Relaxed structures from a DFT study of Co on Zn's site in Zn4SeS3 (P-43m)

They can include metastable forms and reference structures, such as a clean host or a free molecule. Learned potentials proposed many of the starting structures, and made any amorphous part.

A periodic cell (CoS18Se6Zn23, net moment 3 μB), relaxed in DD-RSH-CAM with forces of up to 0.19 eV/Å left:
48
Lattice="-5.4591 -5.4591 5.4591 -5.4591 5.4591 5.4591 -5.4591 0 -10.9182" pbc="T T T"
Zn -6.865 1.399 -6.851
S -8.171 -2.717 -5.476
Se -5.457 0.005 -5.461
S -8.189 2.731 -5.456
Co -9.509 -4.054 -4.054
Zn -6.85 -1.393 -4.063
Zn -9.517 1.394 -4.062
S -10.931 -2.718 -2.715
S -5.456 -2.727 -2.729
S -13.647 0.003 -2.727
S -8.185 0 -2.73
S -2.731 0.001 -2.733
S -10.912 2.731 -2.735
S -5.457 2.728 -2.729
Zn -6.848 -4.062 -1.393
Zn -9.517 -1.394 -1.395
Zn -4.058 -1.396 -1.398
Zn -12.306 1.4 -1.408
Zn -6.856 1.398 -1.398
Zn -9.521 4.058 -1.393
S -8.185 -2.731 -0.001
Se -10.915 0.003 -0.001
Se -5.456 0 0.001
S -8.185 2.728 -0.001
Zn -9.52 -4.059 1.398
Zn -12.308 -1.401 1.396
Zn -6.856 -1.398 1.399
Zn -9.518 1.401 1.398
Zn -4.058 1.401 1.399
Zn -6.859 4.061 1.399
S -5.457 -2.73 2.73
S -13.632 -0.016 2.745
S -8.187 0.002 2.728
S -2.727 0.003 2.726
S -5.46 2.728 2.726
Zn -6.861 -4.062 4.055
Zn -9.518 -1.397 4.058
Zn -4.058 -1.393 4.054
Zn -6.857 1.399 4.06
Zn -4.061 4.057 4.056
Se -5.469 5.445 5.446
S -8.187 -2.729 5.457
Se -10.914 -0.003 5.463
Se -5.459 -0.003 5.458
S -8.188 2.729 5.458
Zn -6.862 -1.394 6.858
Zn -9.516 1.399 6.859
Zn -6.86 4.058 6.857

A periodic cell (CoS18Se6Zn23, charge -1, net moment 2 μB), relaxed in DD-RSH-CAM:
48
Lattice="-5.4591 -5.4591 5.4591 -5.4591 5.4591 5.4591 -5.4591 0 -10.9182" pbc="T T T"
S -8.181 -0.007 -8.194
Zn -9.485 -1.425 -6.855
Zn -6.875 1.408 -6.843
Zn -9.547 4.089 -6.824
S -8.152 -2.734 -5.501
Se -10.911 -0.03 -5.459
Se -5.454 -0.003 -5.47
Se -10.86 -5.42 -5.413
S -8.204 2.73 -5.444
Zn -6.859 -1.425 -4.101
Zn -9.521 1.39 -4.059
Zn -12.276 4.092 -4.095
Co -9.509 -3.9 -4.005
Zn -12.325 -1.411 -4.038
S -10.982 -2.707 -2.679
S -8.189 -0.028 -2.739
S -2.727 0.001 -2.734
S -10.902 2.736 -2.744
S -5.457 2.724 -2.737
Zn -6.887 -4.109 -1.433
Zn -9.547 -1.419 -1.401
Zn -4.055 -1.404 -1.403
Zn -12.304 1.416 -1.412
Zn -6.866 1.386 -1.415
Zn -9.49 4.092 -1.434
S -8.177 -2.739 -0.004
Se -10.917 0 0.002
Se -5.456 0.002 0
S -8.184 2.722 -0.008
Zn -9.522 -4.064 1.385
Zn -12.342 -1.373 1.416
Zn -6.858 -1.407 1.398
Zn -9.529 1.403 1.393
Zn -4.045 1.396 1.405
Zn -6.855 4.054 1.395
S -5.47 -2.736 2.731
S -13.667 0.009 2.696
S -8.188 0.002 2.728
S -10.92 2.723 2.74
S -5.457 2.724 2.726
Zn -6.821 -4.113 4.094
Zn -9.522 -1.406 4.06
Zn -6.844 1.387 4.07
S -8.188 -2.738 5.447
Se -10.912 0.005 5.463
S -8.184 2.725 5.457
Zn -9.514 1.403 6.87
S -8.194 0.002 8.193

A periodic cell (CoS18Se6Zn23, charge -2, net moment 1 μB), relaxed in DD-RSH-CAM:
48
Lattice="-5.4591 -5.4591 5.4591 -5.4591 5.4591 5.4591 -5.4591 0 -10.9182" pbc="T T T"
Zn -6.827 1.4 -6.884
Zn -9.467 -1.419 -6.826
S -8.188 -2.747 -5.461
Se -10.91 0.005 -5.455
S -8.189 2.707 -5.496
Se -5.447 -0.015 -5.446
Se -10.798 -5.34 -5.324
Zn -12.239 4.116 -4.076
Zn -6.901 -1.463 -4.044
Zn -9.508 1.43 -4.047
Co -9.305 -3.963 -3.757
S -11 -2.695 -2.752
S -8.16 0.048 -2.73
S -2.659 -0.007 -2.683
S -10.941 2.703 -2.711
S -5.399 2.695 -2.704
Zn -7.317 -3.696 -1.847
Zn -9.439 -1.53 -1.51
Zn -4.008 -1.398 -1.371
Zn -12.341 1.388 -1.355
Zn -6.847 1.426 -1.386
Zn -9.511 4 -1.371
Zn -15.013 -1.328 -1.329
Se -10.861 -0.051 -0.047
Se -5.444 -0.001 0.025
S -8.195 -2.699 0.133
S -8.157 2.709 0.059
Zn -6.783 4.132 1.348
Zn -9.481 -4.115 1.441
Zn -12.251 -1.474 1.358
Zn -9.513 1.351 1.402
Zn -4.042 1.424 1.416
Zn -6.84 -1.388 1.47
S -13.585 -0.242 2.738
S -2.727 -0.003 2.721
S -10.815 2.766 2.711
S -5.445 2.768 2.739
S -5.438 -2.727 2.762
S -8.173 0.014 2.787
Zn -6.787 -4.079 4.149
Zn -9.59 -1.328 4.122
Zn -6.836 1.438 4.081
Se -11.05 0.16 5.33
S -8.209 -2.703 5.447
S -8.16 2.742 5.507
Zn -9.585 1.367 6.816
Zn -6.897 -1.371 6.876
S -8.233 0.03 8.19

A periodic cell (CoS18Se6Zn23, charge -2, net moment 3 μB), relaxed in DD-RSH-CAM with forces of up to 0.12 eV/Å left:
48
Lattice="-5.4591 -5.4591 5.4591 -5.4591 5.4591 5.4591 -5.4591 0 -10.9182" pbc="T T T"
Zn -6.825 -1.334 -9.493
Zn -9.509 -1.399 -6.86
Zn -6.847 1.334 -6.768
S -8.147 -2.756 -5.592
S -8.176 2.775 -5.495
Se -10.842 -5.368 -5.371
Se -10.889 0.009 -5.416
Se -5.561 -0.111 -5.312
Zn -9.522 1.538 -4.055
Zn -4.096 1.318 -4.003
Co -9.349 -3.912 -3.89
Zn -7.124 -1.655 -3.759
S -11.074 -2.755 -2.715
S -2.679 -0.002 -2.656
S -8.174 0.241 -2.729
S -10.943 2.772 -2.693
Zn -7.31 -3.608 -1.875
Zn -9.129 -1.753 -1.821
Zn -4.002 -1.417 -1.355
Zn -14.978 -1.329 -1.376
Zn -12.224 1.319 -1.381
Zn -6.829 1.516 -1.369
Zn -9.544 4.063 -1.294
Se -10.754 -0.129 -0.13
Se -5.469 -0.009 0.006
S -8.149 2.762 0.076
S -8.205 -2.777 0.201
Zn -12.21 -1.39 1.339
Zn -9.481 1.308 1.343
Zn -6.86 -1.418 1.447
Zn -4.079 1.417 1.405
Zn -6.785 4.161 1.381
S -13.63 -0.178 2.738
S -2.754 0.023 2.735
S -10.702 2.692 2.729
S -10.859 -2.695 2.754
S -5.441 -2.733 2.757
S -8.137 0.008 2.784
S -5.449 2.773 2.752
Zn -6.83 -4.047 4.115
Zn -9.57 -1.296 4.125
Zn -6.833 1.424 4.094
Se -11.037 0.155 5.352
S -8.223 -2.706 5.451
S -8.141 2.741 5.53
Zn -9.575 1.366 6.816
Zn -6.903 -1.391 6.863
S -8.203 0.029 8.17

A periodic cell (CoS18Se6Zn23, charge -3), relaxed in DD-RSH-CAM:
48
Lattice="-5.4591 -5.4591 5.4591 -5.4591 5.4591 5.4591 -5.4591 0 -10.9182" pbc="T T T"
Zn -6.766 -1.291 -9.521
Zn -9.484 -1.394 -6.868
Zn -6.807 1.349 -6.804
S -8.196 -2.768 -5.61
S -8.179 2.751 -5.51
Se -10.896 0.01 -5.436
Se -10.756 -5.29 -5.298
Se -5.578 -0.128 -5.315
Zn -9.522 1.529 -4.058
Zn -4.102 1.296 -4.026
Co -9.182 -3.78 -3.727
Zn -7.231 -1.77 -3.736
S -11.084 -2.768 -2.77
S -2.662 0.012 -2.657
S -8.188 0.209 -2.731
S -10.952 2.755 -2.697
Zn -7.317 -3.668 -1.865
Zn -9.173 -1.806 -1.834
Zn -3.994 -1.403 -1.366
Zn -12.268 1.334 -1.361
Zn -6.848 1.506 -1.383
Zn -15.004 -1.292 -1.331
Zn -9.554 4.075 -1.317
Se -10.777 -0.135 -0.13
Se -5.461 0.008 0.007
S -8.16 2.753 0.079
S -8.214 -2.767 0.188
Zn -12.25 -1.388 1.344
Zn -9.515 1.306 1.341
Zn -6.862 -1.411 1.441
Zn -4.062 1.437 1.406
Zn -6.795 4.153 1.374
S -10.861 -2.714 2.743
S -5.448 -2.723 2.744
S -13.63 -0.211 2.743
S -2.742 0.029 2.713
S -10.715 2.703 2.736
S -8.147 0.014 2.778
S -5.442 2.785 2.753
Zn -9.575 -1.312 4.104
Zn -6.829 1.434 4.089
Zn -6.769 -4.073 4.159
S -8.22 -2.704 5.433
Se -11.025 0.145 5.354
S -8.128 2.762 5.524
Zn -9.565 1.384 6.816
Zn -6.899 -1.393 6.873
S -8.221 0.028 8.166

A periodic cell (CoS18Se6Zn23, charge -3, net moment 2 μB), relaxed in DD-RSH-CAM with forces of up to 0.10 eV/Å left:
48
Lattice="-5.4591 -5.4591 5.4591 -5.4591 5.4591 5.4591 -5.4591 0 -10.9182" pbc="T T T"
Zn -6.789 -1.298 -9.526
Zn -9.488 -1.383 -6.881
Zn -6.819 1.354 -6.792
S -8.177 -2.744 -5.629
S -8.199 2.764 -5.512
Se -10.895 0.018 -5.437
Se -10.784 -5.325 -5.318
Se -5.568 -0.121 -5.32
Zn -9.516 1.523 -4.056
Zn -4.103 1.297 -4.017
Co -9.176 -3.801 -3.721
Zn -7.231 -1.773 -3.72
S -11.101 -2.746 -2.752
S -2.666 0.01 -2.655
S -8.181 0.221 -2.726
S -10.951 2.762 -2.719
Zn -7.296 -3.66 -1.841
Zn -9.162 -1.803 -1.828
Zn -3.992 -1.403 -1.364
Zn -12.258 1.342 -1.375
Zn -6.847 1.509 -1.384
Zn -15.014 -1.296 -1.35
Zn -9.554 4.05 -1.306
Se -10.786 -0.125 -0.122
Se -5.473 0.003 -0.001
S -8.148 2.748 0.085
S -8.224 -2.766 0.206
Zn -12.238 -1.41 1.341
Zn -9.508 1.31 1.342
Zn -6.863 -1.411 1.44
Zn -4.064 1.434 1.394
Zn -6.795 4.155 1.379
S -5.45 -2.721 2.743
S -2.745 0.042 2.711
S -10.697 2.704 2.735
S -5.446 2.774 2.742
S -10.856 -2.716 2.752
S -13.588 -0.242 2.783
S -8.143 0.016 2.771
Zn -6.777 -4.073 4.15
Zn -9.57 -1.308 4.1
Zn -6.834 1.434 4.084
S -8.221 -2.7 5.427
Se -11.021 0.141 5.357
S -8.135 2.75 5.52
Zn -9.571 1.386 6.815
Zn -6.909 -1.381 6.867
S -8.224 0.036 8.162

A periodic cell (CoS18Se6Zn23, charge +2, net moment 1 μB), relaxed in DD-RSH-CAM:
48
Lattice="-5.4591 -5.4591 5.4591 -5.4591 5.4591 5.4591 -5.4591 0 -10.9182" pbc="T T T"
Zn -6.866 -1.388 -9.451
Zn -6.888 1.409 -6.831
S -8.192 -2.739 -5.49
Se -10.918 -0.015 -5.452
Se -5.463 -0.01 -5.478
S -8.187 2.742 -5.439
Zn -9.526 1.406 -4.066
Co -9.482 -4.016 -4.024
Zn -6.855 -1.417 -4.037
S -10.948 -2.747 -2.749
S -13.638 0.016 -2.733
S -8.197 -0.026 -2.74
S -2.717 0 -2.718
S -10.901 2.739 -2.728
S -5.457 2.717 -2.72
Zn -6.853 -4.041 -1.397
Zn -14.924 -1.391 -1.402
Zn -9.519 -1.413 -1.397
Zn -4.053 -1.39 -1.387
Zn -12.287 1.406 -1.414
Zn -6.877 1.401 -1.41
Zn -9.502 4.051 -1.393
S -8.205 -2.751 -0.004
Se -10.924 -0.016 0.001
Se -5.47 0.003 0.002
S -8.179 2.727 0.007
Zn -9.524 -4.066 1.426
Zn -12.305 -1.407 1.423
Zn -6.879 -1.399 1.394
Zn -9.497 1.405 1.406
Zn -4.078 1.415 1.397
Zn -6.857 4.068 1.399
S -5.463 -2.719 2.716
S -13.645 -0.002 2.729
S -8.187 -0.003 2.737
S -2.742 0.022 2.737
S -10.905 2.728 2.733
S -5.453 2.754 2.759
Zn -6.882 -4 4.041
Zn -4.08 -1.388 4.044
Zn -9.526 -1.395 4.059
Zn -6.864 1.417 4.068
Se -5.47 -5.447 5.447
S -8.208 -2.727 5.459
Se -10.905 0.011 5.468
S -8.16 2.764 5.475
Zn -6.89 -1.395 6.836
Zn -9.512 1.43 6.859
